First-principles data

When an In atom (bonded to 5 O; to 6 O without the defect; 2.52 Å from the defect) at an O vacancy (charge +2; the missing O was bonded to 2 In and 2 Ga; nearest metals Ga at 2.0 Å, Ga at 2.3 Å, In at 2.5 Å, In at 2.5 Å and Ga at 3.0 Å) in amorphous phase of InGaZnO4 (3 K/ps quench) is calculated with LAK on r2SCAN geometries (remark: such values missed their lab check, which had only other elements; a learned potential made the glass), the indium-115 quadrupolar coupling C_Q is 90 MHz.